At the r2SCAN+U level, TaWO5 in C2/c, no. 15 shows a density of 8.67 g/cc and an energy relative to competing phases of 29 meV/atom.

According to r2SCAN+rVV10, Hf2NbIn in P4/mmm, no. 123 has a density of 11.36 g/cc, an energy relative to competing phases of -3 meV/atom, a cohesive energy (E_coh) of 5.89 eV per atom and a density of states at the Fermi level of 0.83 per eV per atom.

According to DFT (r2SCAN), YSc3O6 in P2_1/m, no. 11 has a Wulff shape elongation of 1.18, an equilibrium crystal shape (ECS) flatness of 1.02, a surface area fraction of the dominant form on the equilibrium crystal shape of 30 %, a weighted surface energy of the Wulff shape of 1.377 J/m^2, a formation energy at a particle size of 5 nm of -3.691 eV per atom and a sphericity Ψ of the equilibrium particle shape of 0.92.

According to DFT (r2SCAN), HfZrN in P-3m1, no. 164 has a formation enthalpy of -1.35 eV per atom.

According to DFT (r2SCAN), the (31-3) surface of NiCu4Al5 in C2/m (no spin) has a surface energy γ of 1.60 J/m^2.

According to r2SCAN, against HSE06's band edges, Zn at the Al position (ZnAl) in ordered Al2CSe0.5S0.5 in I-4, no. 82 has an acceptor level position above Ev of 0.91 eV, a depth of the defect's deepest level from the nearer band edge of 0.91 eV, a photon energy ħω_max at the maximum of the defect emission band of 1.06 eV and a defect capture barrier Eb (classical) of 0.85 eV.

According to DFT (r2SCAN), Ag2SnTe2Se in Cmc2_1, no. 36 has a density of 5.85 g/cc, an energy relative to competing phases of 22 meV/atom and a cohesive energy (E_coh) of 2.86 eV per atom.

According to DFT (r2SCAN), Bi7FeAl8(BO3)16 in C2, no. 5 (remark: the magnetic order is undecided) has a net magnetization of 0.06 Bohr magnetons per atom.

At the hybrid DFT (HSE06) level, BaZnO2 in P3_121, no. 152 shows a calculated minimum vertical gap between the valence and conduction bands of 3.96 eV and a calculated E_gap with SO coupling of 3.93 eV.

According to r2SCAN+U, the (101) surface plane of popovite (Cu5O2(AsO4)2) has a surface energy γ of 0.75 J/m^2.

At the DFT (r2SCAN) level, PrY31Ag32 in Im-3m shows a volume of 23.9 Å^3/atom.

At the the study of a defect (r2SCAN+rVV10, against HSE06's band edges, with one trapped carrier's self-interaction removed) level, Kr at the Rb position (KrRb) in Rb4SnO3 in Pbca, no. 61 shows a defect formation energy (DFE) with EF at the center of the band gap, under defect-favoring growth conditions of 0.59 eV.